Calculated properties

Formula & Space group & System & Functional & Remark & Result & expt. \\
\hline
In2Ge3Sb2 & No. 44 & - & r2SCAN+rVV10 & - & E_form 0.0 eV/atom & - \\
Sc3LaS6 & No. 14 & spin-paired calculation & r2SCAN+rVV10 & - & V/N 22 Å^3/atom & - \\
K4FeTe3 & P-6m2 & - & r²SCAN & - & E_form -0.9 eV/atom & - \\
Zn3Sb2As4 & No. 14 & - & r2SCAN+rVV10 & - & calculated minimum direct band gap 0.48 eV & - \\
Cd4Sb2O9 & No. 165 & - & r²SCAN & - & calculated band gap 1.2 eV & - \\
CuAl2-type iron hemiboride(101) & - & - & r²SCAN & - & WF 4.1 eV & Fe2B (I4/mcm): work function = 3.3 eV \\
Mo3LaBa3O12 & No. 161 & - & r2SCAN+U & - & E_form -2.6 eV/atom & - \\
copper metagermanate (CuGeO3) & No. 62 & - & r2SCAN+U+rVV10 & - & magnetization M 0.0 μB/atom & - \\
Cu2Hg2SiSe5 & C2 & - & r2SCAN+rVV10 & - & density 6.72 g/cm3; E_hull (compound itself excluded from the hull) 33 meV/atom; cohesive energy per atom 3.10 eV/atom & - \\
Ca3Co3Fe2O12 & I41/acd & - & r2SCAN+U & - & V/N 11 Å^3/atom & - \\
Zn3Cu2O4 & No. 29 & - & r²SCAN & - & E_form -1.2 eV/atom & - \\
CoMgCuO3 & No. 14 & - & r2SCAN+U & - & V/N 10 Å^3/atom & - \\
HgTeO2F2(100) & No. 63 & - & r²SCAN & - & ionization potential 7.8 eV & - \\
GaTiSbO6 & Imm2 & - & r2SCAN+rVV10 & - & density 5.84 g/cm3; E_hull (compound itself excluded from the hull) -2 meV/atom & - \\
Cu2HgSn2O4 & P-3m1 & - & r2SCAN+rVV10 & - & density 7.35 g/cm3; E_hull (compound itself excluded from the hull) 373 meV/atom; cohesive energy per atom 3.97 eV/atom; total DOS at the Fermi energy 0.15 per eV per atom & - \\
MnNb3P4 & No. 187 & - & r2SCAN+rVV10 & - & maximum local moment m_max 3.24 μB; spontaneous magnetization 0.00 T; abs(P(EF)) 0.00 %; energy of the lowest non-ferromagnetic order relative to the ferromagnetic state -151.9 meV per magnetic atom & - \\
MoAlSiO5(010) & No. 26 & - & r²SCAN & perhaps lowered by a distortion & specific surface energy 1.6 J m⁻² & - \\
C20H18O2N4 & No. 2 & - & G0W0 with the Bethe-Salpeter equation (from r2SCAN) & - & lowest direct exciton energy (G0W0+BSE) 1.96 eV; calculated electron–hole binding energy counted in the optical gap E_opt 0.41 eV; Eb (lowest singlet exciton, G0W0 QP levels) 0.41 eV & - \\
GaTiN & Pmmn & - & r²SCAN & - & density 5.83 g/cm3; E_hull (compound itself excluded from the hull) 54 meV/atom; cohesive energy per atom 5.35 eV/atom; total DOS at the Fermi energy 0.39 per eV per atom & - \\
Na3AlSiO7C & No. 11 & - & HSE & - & magnetization M 0.0 μB/atom & - \\
NiCo & No. 164 & - & r²SCAN & - & density 9.19 g/cm3; E_hull (compound itself excluded from the hull) 32 meV/atom; cohesive energy per atom 4.68 eV/atom; total DOS at the Fermi energy 0.96 per eV per atom & - \\
GaVTi2 & No. 187 & - & r²SCAN & - & magnetization M 0.0 μB/atom & - \\
Ni2Fe4Y3Ge6 & No. 139 & - & r²SCAN & the magnetic order is undecided & magnetization M 0.7 μB/atom & - \\
Pt2MnAsF3 & No. 74 & - & r2SCAN+rVV10 & - & density 8.24 g/cm3; E_hull (compound itself excluded from the hull) 123 meV/atom; cohesive energy per atom 4.71 eV/atom; total DOS at the Fermi energy 0.40 per eV per atom & - \\